First-principles data

[PBEsol] Li2Th(CN2)3 (P6322), window: 80 400: strongest Raman line between 80 and 400 cm⁻¹ = 264 cm⁻¹, scattering efficiency of the strongest Raman line between 80 and 400 cm⁻¹ = 384.9 10⁻⁹ per cm and steradian, scattering efficiency of all the Raman lines between 80 and 400 cm⁻¹, longitudinal ones aside = 889.5 10⁻⁹ per cm and steradian, share of the strongest Raman line between 80 and 400 cm⁻¹ in the spectrum's area = 29 %, highest vibration at Γ, without the longitudinal shift = 2207 cm⁻¹